{"formula": "SrCO₃ (100)/HfSe₂ (0001) interface", "xc": "r2SCAN+rVV10", "W_sep [J/m2]": 0.25, "closest atomic contact across the interface [Å]": 2.97, "interfacial dipole [eV]": 0.12}
{"formula": "Ni4B3 on 4H-SiC(000-1)", "xc": "r2SCAN with HSE06 band edges", "remark": "this method failed its lab check", "electron injection barrier [eV]": 1.09, "hole injection barrier [eV]": 2.04}
{"formula": "HfS₃/GaS heterobilayer", "xc": "r2SCAN+rVV10 with HSE06 band edges", "barrier height for electrons going from GaS to HfS₃ [eV]": -1.104}
{"formula": "NiAl (110) bonded to C (111) (diamond type)", "xc": "r2SCAN+rVV10 with HSE06 band edges", "electron injection barrier [eV]": 3.92}
{"formula": "amorphous Mg0.7Si0.3O0.95N0.24 on InAlAs2", "xc": "dielectric-dependent PBE0", "remark": "a learned potential made the glass; this method failed its lab check", "calculated insulator band gap [eV]": 5.379}
{"formula": "Au3W on amorphous Al2O3", "xc": "r2SCAN with HSE06 band edges", "remark": "a learned potential made the glass; doubtful", "hole injection barrier [eV]": 3.538}
{"formula": "polar orthorhombic ZrO₂ (100)/NiSi (001) interface", "xc": "r2SCAN+rVV10", "remark": "this method missed its lab check", "out-of-plane static permittivity of the film's bulk crystal": 21.5, "surface-normal component of the film material's bulk electronic dielectric tensor": 4.96}
{"formula": "AlInP₂ (100) [zincblende (110)]/PbZrO₃ (001) interface", "xc": "r2SCAN+rVV10", "W_sep [J/m2]": 1.25, "closest atomic contact across the interface [Å]": 1.75, "interfacial dipole [eV]": 2.51}
{"formula": "CsAu (110)/Cu₂CdSiTe₄ (001) interface", "xc": "r2SCAN+rVV10", "W_sep [J/m2]": 0.63, "closest atomic contact across the interface [Å]": 2.51, "interfacial dipole [eV]": -1.51}
{"formula": "amorphous HfMgO3 on GaN", "xc": "dielectric-dependent PBE0", "remark": "a learned potential made the glass", "calculated insulator band gap [eV]": 6.168}
{"formula": "VIr₃ (110)/ScVO₄ (101) interface", "xc": "r2SCAN+rVV10", "remark": "this method failed a lab check: work of separation", "W_sep [J/m2]": 1.74}
{"formula": "HfSn on an InGaP₂ (001) substrate", "xc": "r2SCAN meta-GGA", "energy per unit interface area [J/m2]": -0.04}
{"formula": "NbGa₃ (001)/SrHfO₃ (010) interface", "xc": "r2SCAN+rVV10", "closest atomic contact across the interface [Å]": 2.05, "interfacial dipole [eV]": 1.43}
{"formula": "TiPt₃ on a Si (111) substrate", "xc": "r2SCAN meta-GGA", "energy per unit interface area [J/m2]": 0.09}
{"formula": "ScH₂ on a diamond (111) substrate", "xc": "r2SCAN with HSE06 band edges", "remark": "this method failed its lab check", "electron injection barrier [eV]": 4.24, "hole injection barrier [eV]": 1.06}
{"formula": "Cu (111)/monolayer Sb₂Te₃", "xc": "r2SCAN+rVV10 with HSE06 band edges", "remark": "this method failed a lab check: a barrier's change between two contacts, against spectra", "electron injection barrier [eV]": -0.315, "hole injection barrier [eV]": 1.049}